Computed values

| compound | symmetry | functional | n-type Fermi surface complexity factor Nv*K* from HSE06 | minimum eigenvalue of the electron effective mass tensor at the HSE06 level [m0] | largest principal electron effective mass (HSE06) [m0] | smallest HSE06-calculated vertical energy difference between the electron band and the next band near the CB edge [eV] | assured n-type complexity factor calculated with the HSE06 hybrid functional | assured DOS mass md* for electrons from HSE06 [m0] |
|---|---|---|---|---|---|---|---|---|
| BaIn2Te4 | Cccm | DFT-HSE06 | 0.9 | 0.26 | 0.31 | 0.85 | 0.9 | 0.28 |